Simulation summary

With rVV10, we obtain for monoclinic HfZrSe₄ in #12 a lowest zone-centre optic mode frequency (negative when imaginary) of 53.75 1/cm.
With rev-vdW-DF2, we obtain for rhombohedral hafnium disulphide in #166 (under an applied pressure of 0.5 GPa) a lowest zone-centre optic mode frequency (negative when imaginary) of 143.2 1/cm.
With DFT (PBEsol), we obtain for tetragonal YSc₂InN₄ in #123 (-1% isotropic strain within the (001) plane) (remark: doubtful) a lowest zone-centre optic mode frequency (negative when imaginary) of -157.2 1/cm.
Calculations on TiBiS2 in P-6m2 with DFT (r2SCAN) yield a lowest zone-centre optic mode frequency (negative when imaginary) of 46.50 1/cm.
With DFT (PBEsol), we obtain for rhombohedral Ga₃AlAs₃Sb in #160 a lowest zone-centre optic mode frequency (negative when imaginary) of 40.83 1/cm.
With DFT (PBEsol), we obtain for rhombohedral CdSiBr₆ in #148 a lowest zone-centre optic mode frequency (negative when imaginary) of 47.54 1/cm.
With DFT (PBEsol), we obtain for hexagonal InSnSb in #186 (+1.2% uniaxial strain parallel to [0001]) a lowest zone-centre optic mode frequency (negative when imaginary) of 48.62 1/cm.
With DFT (PBEsol), we obtain for trigonal Mg₂HgZn₃Te₆ in #156 (keeping the Cd₂HgZn₃Te₆ lattice) a lowest zone-centre optic mode frequency (negative when imaginary) of 19.12 1/cm.
Calculations on monoclinic K₃NaSe₄O₁₀ in #6 with DFT (r2SCAN) yield a lowest zone-centre optic mode frequency (negative when imaginary) of -85.46 1/cm, an orientationally averaged electronic relative permittivity ε_r,∞ of 2.877 and a n_avg (long-wavelength limit, mean over directions) of 1.696.
Calculations on trigonal Pb₅SnS₄Se₂ in #164 with PET-OMAD-S (machine-learned potential) yield a lowest zone-centre optic mode frequency (negative when imaginary) of 24.55 1/cm.
With PET-OMat-S (machine-learned potential), we obtain for hexagonal TiMoCAs in #187 a lowest zone-centre optic mode frequency (negative when imaginary) of 102.5 1/cm.
Calculations on trigonal Hf₃MoC₂Si₂ in #156 with DFT (PBEsol) yield a lowest zone-centre optic mode frequency (negative when imaginary) of 76.13 1/cm, a basal-plane resistivity due to electron-phonon scattering at 300 K of 24.82 uOhm cm, a c-axis ρ_e-ph at 300 K of 55.02 uOhm cm, a dimensionless electron–phonon coupling λ_el-ph of 0.459 and a mean free path l_e of conduction electrons at 300 K of 5.818 nm.